We ran r2SCAN on Ga3 La1 Pt1 [Fmm2] and found that its mean atomic volume is 20.1 Å³/atom.